Computed values

hydroxyl-terminated wurtzite ZnO(0001) with bridging OH at a surface density of 5.6 nm⁻², surface Zn atom (bonded to 4 O; 1.3 Å below the adsorbate-free surface's top heavy atom) beside the adsorbed product of the step OH* + CF3COOH → O2CCF3* + H2O, coverage 0.92 × 10¹⁴ cm⁻² / r2SCAN+rVV10 (remark: the slab has an unscreened polarization field; the product may have lower forms) / Zn-O bond length (min): 1.96 angstrom / max. Zn-O bond distance: 2.12 angstrom
biaxially strained (−1.5%) clean Si(001)-(2×1), reaction Al (second layer) + Si (top layer) → Al (top layer) + Si (second layer) (direct exchange between the top two layers; the two bonded atoms swap places directly, with no adatom or vacancy to help), 2.29 nm² supercell / HSE06-D3(BJ)//r2SCAN+rVV10 (remark: not checked against measurements; its electronic state is in doubt; the reference surface relaxed to a lower form) / activation energy: 1.44 eV / Ea,rev: 1.89 eV
Si nitride Si-N bond cleavage by H₂PO₄⁻ (Si(OH)₃-N(SiH₃)₂ cluster, aqueous phase), plus 3 explicit H2O, etchant conc. 1 M, proceeding associatively on a path other than the lowest found / ωB97M-V/C-PCM//B3LYP-D4 (remark: this method missed its lab check; ωB97M-V's Si-N barriers are far below those from measured etch rates) / Gibbs free energy of activation ΔG‡ at 25 °C for the greatest climb from the reactants or any previously reached minimum: 74.3 kJ mol⁻¹
amorphous Si3N4 with 4.3 NH2 and 4.3 NH per nm², reaction N-H* + HfCp(NMe2)3 → N-Hf(C5H5)(NMe2)2* + HNMe2 (HfCp(NMe2)3 = (cyclopentadienyl)tris(dimethylamido)hafnium) at a full inhibitor layer of benzenethiol (bound by PhSH + NH2* → C6H5S* + NH3; 3.4 per nm²), less one molecule per cell,, 1.16 nm² cell / rev-vdW-DF2//r2SCAN+rVV10 (remark: not checked against measurements; its edge-sharing tetrahedra may be unusually reactive; one patch of a glass that a learned potential made; the slab has a lower form) / apparent barrier (transition state vs. separated reactants): 1.05 eV / ETS − EIS, with the adsorbed state as initial state (IS): 1.83 eV / change in transition-state energy due to the inhibitor (inhibited − uninhibited, most favorable site on each): 1.35 eV / reaction energy from the separated reactants to the adsorbed products: 1.01 eV / reaction energy from the separated reactants to the separated products: 0.37 eV
breaking of the Si-N bond of the SiN_x model cluster Si(NH₂)₂(OH)-NHSiH₃ by the HF/H₃O⁺ pair in water, microsolvated by 3 additional H2O, c(preassociated etchant) = 1 mol/L, associative path / ωB97M-V/SMD//B3LYP-D4 (remark: this method missed its lab check; probably overstates the barrier, as another protonated group would leave first; ωB97M-V's Si-N barriers are far below those from measured etch rates) / Gibbs free energy of activation ΔG‡ at 25 °C for the greatest climb from the reactants or any previously reached minimum: 33.5 kJ mol⁻¹ / base-10 logarithm of the per-bond Eyring rate in s⁻¹ at 25 °C and a pre-associated etchant concentration of 1 mol L⁻¹: 6.9
a-InGaZnO (In:Ga:Zn = 10:1:1), In atom (bonded to 6 O; 3.68 Å from the defect) at interstitial H (charge -1; as a hydroxyl; nearest metals In at 2.6 Å, In at 2.6 Å, In at 2.8 Å, In at 2.9 Å and In at 3.0 Å) / DFT-r2SCAN (remark: such values missed their lab check, which had only other elements; a learned potential made the glass; it may ionize in a larger cell; metals trap two of the electrons, and in HSE06 such forms are almost never as stable as charge +1; includes a lasting rearrangement of the glass) / C_Q(¹¹⁵In): 163 MHz / EFG asymmetry parameter η: 0.47
Cu(100) whose terrace holds 3.9 I atoms per nm², etch step *CuI + *I → CuI2(g) (the Cu is an adatom, and takes I from the terrace), 1.01 nm² supercell / RPBE//r2SCAN+rVV10 (remark: not checked against measurements) / activation energy: 0.00 eV / energy barrier of the back reaction from the adsorbed products: 0.04 eV
gas-phase ligand-exchange reaction TiCl₄ + Al(CH₃)₃ → Ti(CH₃)Cl₃ + Al(CH₃)₂Cl / transition-state theory with Eckart tunneling on ωB97M-V//ωB97X-D3(BJ) (remark: not checked against measurements; overstated, as the saddle lies below the reactants) / log₁₀[k∞(100 °C)/(cm³ molec⁻¹ s⁻¹)]: -12.2 / log₁₀[k∞(200 °C)/(cm³ molec⁻¹ s⁻¹)]: -12.6 / log₁₀[k∞(300 °C)/(cm³ molec⁻¹ s⁻¹)]: -12.9 / log₁₀[k∞(400 °C)/(cm³ molec⁻¹ s⁻¹)]: -13.0
a-InGaZnO (In:Ga:Zn = 1:1:4), O atom (bonded to 1 In and 3 Zn at 1.95 to 2.27 Å), quenched, defect-free, sample ID 1 / r2SCAN with semicore states (remark: such values missed their lab check; a learned potential made the glass) / C_Q(¹⁷O): -1.94 MHz
HCOOH on Rh(211) / rev-vdW-DF2 (remark: this method missed its lab check) / adsorption energy ΔE_ads (exothermic negative): -1.00 eV / energy of formation from H₂O(g), CH₄(g) and H₂(g): 0.97 eV
AlCl₂F on Al/Ni-terminated NiAl(110) / detailed balance with unit sticking on r2SCAN+rVV10//rev-vdW-DF2 (remark: the same calculation in rev-vdW-DF2 missed its lab check on binding energies) / log10(kd/s⁻¹) for desorption at 200 °C: -3.5 / log10(kd/s⁻¹) for desorption at 300 °C: 0.0 / log10(kd/s⁻¹) for desorption at 400 °C: 2.5
CH₂CHCH₂-precovered Mo(110) (2.7 CH₂CHCH₂ per nm²) with adsorbed NH₃, supercell area of 1.12 nm² / rev-vdW-DF2 / q_ads (Bader): 0.04 e / work-function difference between the surface with and without the adsorbate: -0.42 eV / top harmonic vibrational frequency of the adsorbed species: 3425 cm^-1
reaction Ru(CH3NC(CH2)NCH3)(Me-amd)* → Ru(Me-amd)* + CH3NC(CH2)NCH3* on Ru(10-11), Me-amd: N,N'-dimethylacetamidinate / RPBE//rev-vdW-DF2 (remark: no saddle was found on the path) / maximum energy along the proposed reaction path, relative to the adsorbed reactant: 1.90 eV
gaseous CoCl2(SMe2) / PBE0-D3(BJ) / permanent dipole moment: 5.93 D / energy of the highest occupied molecular orbital: -7.47 eV / theoretical HOMO-LUMO energy gap: 4.72 eV / zero-point vibrational energy: 209.5 kJ mol⁻¹ / standard molar entropy at 298 K: 445 J/(mol K) / strongest IR band position (harmonic): 447 cm^-1
amorphous Al₂O₃ capped with amorphous HfO₂, O vacancy (charge +2; 0.3 Å into the amorphous Al2O3 from the interface; nearest its centre are O at 0.2 Å, Al at 1.7 Å and Hf at 2.1 Å) in a stack / PBEsol on HSE06 geometries (remark: atoms' shifts narrowly missed their lab check; one small model of the interface; includes a wider rearrangement of the stack; atoms move off their sites; the defect has rebonded away from its first site) / defect-induced initial-state O 1s core-level shift for one atom 0.2 Å from the defect center: 0.19 eV / defect-induced initial-state Al 2p core-level shift for one atom 1.7 Å from the defect center: 0.46 eV / defect-induced initial-state Hf 4f core-level shift for one atom 2.1 Å from the defect center: 0.07 eV / defect-induced initial-state Hf 4f core-level shift for one atom 2.2 Å from the defect center: 0.68 eV / initial-state O 1s BE shift due to the defect for the atom with the lower of 2 distinct values 2.4 Å from its center: -0.06 eV / initial-state contribution to the defect-induced O 1s binding-energy shift ΔEB of an individual atom 2.4 Å from the defect center (algebraically higher of 2 distinct shifts at that distance): 0.81 eV
HfSiO4 in I41/amd, vacancy of Hf, in its lowest form at each charge / DFT-HSE06 (remark: not checked against measurements) / (0/2-) thermodynamic transition level above the valence band edge: 1.77 eV / pressure coefficient of the energy separation from the VBM up to the (0/-2) level: 13 meV/GPa / d[EC − ε(0/-2)]/dP: 12 meV/GPa